DFT results

## alpha-Al2O3 (space group R-3c), Zn on Al's site next to interstitial H, charge +1, spin 1/2, about C1 symmetry
DD-PBE0 on HSE06 geometries results
spin population summed over all Al atoms: -0.02 electrons
spin population summed over all H atoms: 0.00 electrons
spin population summed over all O atoms: 1.02 electrons
spin population summed over all Zn atoms: 0.01 electrons